DFT results

With HSE12, we obtain for the (101) surface of CuInSn [P42/mmc] (7.3 Å film) a work function Φ of 4.16 eV.
With PET-OMAD-S (machine-learned potential), we obtain for Zn_Ge in cubic Ti₃Ge [Pm3̄n, no. 223] (1 of 8 replaced) a substitutional energy of 1.44 eV.
Calculations on Sb substituting for W in TaWSe4 [P-6m2] (1 in 4) with LDA (remark: doubtful: it includes the strain energy of another functional's geometry) yield a substitutional energy of 3.80 eV.
Calculations on Zr_Y in orthorhombic Y₂Au₃Ga₄Al [C222, no. 21] (1 of 6 replaced) with r2SCAN yield a substitutional energy of 1.35 eV.